Q: What does LAK give for ScInAl2N4 [Cm]?
A: The effective mass of electrons is 0.67 m_0.

Q: What does PBEsol give for orthorhombic Al5InSb6 [C222, no. 21]?
A: The average volume per atom is 30 A^3/atom.

Task: estimate the r2SCAN result for tetragonal ZrHf3C2N2 [P4mm, no. 99].
Answer: resistivity ρ at 300 K 14 uOhm cm

Q: What does PBEsol+DMFT give for monoclinic Ga2AgRh3 [P2/m, no. 10]?
A: The maximum long-time d-shell magnetic moment in the paramagnetic phase is 0.106 Bohr magnetons, the maximum equal-time d-shell moment is 1.180 Bohr magnetons and the quasiparticle mass renormalisation is 1.173.

Q: What does ωB97X give for orthorhombic Al2GaAs2Sb [Imm2, no. 44]?
A: The theoretical electronic band gap is 5.9 eV.

Q: What does PET-OMat-S (machine-learned potential) give for tetragonal ZnRhTi [P4mm, no. 99]?
A: The bulk modulus K is 132 GPa.

Q: What does r2SCAN give for In5N2PSbAs [Cm]?
A: The D(E) averaged from about 0.4 eV below to about 0.4 eV above E_F is 0.091 states/eV per atom and the excess enthalpy over a mechanical mixture of Cm In5N2PAs2 and Cm In5N2PSb2 is 0.321 meV atom⁻¹.

Q: What does HSE06 give for monoclinic InAg2Zr [P2/m, no. 10]?
A: The theoretical electronic band gap is 0.0 eV.

Task: estimate the MS-PBEl result for MnSeF [P3m1] (+1.5% shear strain between [11-20] and [1-100]).
Answer: D(E) averaged from about 0.2 eV below to about 0.2 eV above E_F 0.323 states/eV per atom, average electron speed at the Fermi level 3.195 10⁵ m/s, spin polarization P close to the Fermi level 100 % and largest atomic spin magnetic moment 4.112 Bohr magnetons

Task: estimate the PET-OMat-S (machine-learned potential) result for rhombohedral SnSiO3 [R-3, no. 148] (remark: without LO-TO splitting).
Answer: highest-frequency Γ mode without LO–TO splitting 757 cm-1

Task: estimate the r2SCAN result for trigonal TiSi2C3 [P3m1, no. 156] (remark: without LO-TO splitting).
Answer: highest-frequency Γ mode without LO–TO splitting 834 cm-1

Q: What does HSE06 give for trigonal Ga2AsSb [P3m1, no. 156] (pressurized to 4 GPa)?
A: The theoretical electronic band gap is 0.3 eV.
As measured, GaAs0.5Sb0.5 (alloy, F-43m) at ambient pressure has a band gap of 0.81 eV.

Q: What does HSE06 give for Ba2Sr2AsSbCl2 [P2/m] (remark: without LO-TO splitting)?
A: The highest-frequency Γ mode without LO–TO splitting is 152 cm-1.

Q: What does PBEsol give for scheelite-type yttrium vanadate (+2% strain along [001], no Poisson relaxation)?
A: The wavenumber of the lowest-lying optical phonon at the Brillouin zone centre (negative if imaginary) is 142.9 cm-1, the direction-averaged optical dielectric constant is 5.007, the n_∞ (orientational average) is 2.238 and the birefringence (n_e − n_o) is -0.103.
When unstrained YVO4 (I41/amd) is measured, the size of the birefringence is 0.2268 (single crystal, at 589 nm, positive uniaxial). When unstrained YVO4 (tetragonal, I41/amd) is measured, the refractive index is 2.1 (single crystal, average index).

Task: estimate the r2SCAN result for tetragonal AlTlPAs [P-4m2, no. 115].
Answer: ρ_calc 5.605 g/cc, ⟨d_NN⟩ 2.480 angstrom, a 4.125 angstrom, unit-cell parameter c 11.74 angstrom and average distance from the Tl site to its 4 nearest neighbors 2.634 angstrom

Task: estimate the HSE06 result for tetragonal TiHf2Li [P4/mmm, no. 123].
Answer: C13 41.75 GPa, C33 67.59 GPa, C44 46.22 GPa, Hill-averaged Poisson ratio 0.204, polycrystalline longitudinal elastic wave velocity v_l 3.753 km/s and aggregate shear-wave velocity V_S 2.288 km/s